Calculated properties

| formula | symmetry | system | functional | theoretical SOC-corrected band gap [eV] | theoretical minimum direct band gap [eV] | theoretical bowing constant of the band gap [eV] |
|---|---|---|---|---|---|---|
| (ScₓIn₁₋ₓ)₂Si₂O₇ (x = 0.1) | C2/m | random solid solution | HSE06 | 4.89 | 4.91 | 0.40 |